formula	symmetry	method	result
AlSiTe3	P-31m, no. 162	HSEsol	calculated minimum vertical gap between the valence and conduction bands 1.88 eV; calculated Eg^SOC 1.48 eV; ρ_calc 5.03 g/cm³; ΔE vs. competing phases -42 meV atom⁻¹
Zr3Te4S	R-3m, no. 166	r2SCAN+rVV10	average volume per atom 27.0 A^3/atom